Calculated properties

scheelite-type zirconium silicate, at 15 GPa | DFT-HSE06 | calculated band gap: 6.19 eV; vs experimental value: ZrSiO4 (phase not stated) at ambient pressure: band gap 6.5 eV
Cs2Li2SeTe (No. 99) | PET-OMAD-S (machine-learned potential) | elastic constant C44: 10.85 GPa | Poisson's ratio (Hill average): 0.231 | longitudinal speed of sound in a polycrystal: 2.816 km/s | transverse speed of sound in a polycrystal: 1.666 km/s | elastic Debye temperature: 175.3 K